Li4Sr3Si2N6 (C2/m) / DFT (r2SCAN) / C11: 180 GPa / C12: 66.3 GPa / C13: 63.3 GPa / C22: 167 GPa / C23: 51.9 GPa / C33: 189 GPa
MnCrWO6 (P-1) / r2SCAN+U / separation of the two highest valence bands in the VBM spin channel: 0.02 eV
Heusler Ni2HfAl / DFT (r2SCAN) / C11: 238 GPa / C12: 141 GPa / C44: 50.9 GPa
RbKUF6 (P-31c) / r2SCAN+U / μ_0M: 0.12 T
NiSn3 (P63/m) / DFT (r2SCAN) / C11: 101 GPa / C12: 44.4 GPa / C13: 45.0 GPa / C33: 116 GPa / C44: 41.5 GPa
Hf3VIr12 (P4/mmm) / DFT (r2SCAN) / bare intraband plasma frequency ħω_p: 5.19 eV / lowest of the three principal unscreened plasma energies: 4.66 eV / opaque-surface solar absorptance α_sol: 38 % / daylight transmittance of a 10 nm film: 12 % / hyperbolic window width: 0.00 eV / average interband dielectric loss factor ε″ over the 800–2500 nm band: 36
LiTl3O4 (I-42m) / DFT (r2SCAN) / ΔE_hull: 106 meV/atom / cohesive energy (E_coh): 3.31 eV/atom / theoretical density: 8.61 g/cm³ / energy of formation including the spin-orbit interaction: -0.877 eV/atom
MgMnI4 (C2/m) / hybrid DFT (HSE06) / computed bandgap energy: 3.62 eV